r²SCAN run on Y₂NiVO₆ in P2₁/c finished: maximum atomic magnetic moment μ_max = 1.59 Bohr magnetons, μ_0M_s = 0.00 T, energy of the lowest non-ferromagnetic order relative to the ferromagnetic state = -18.2 meV per magnetic atom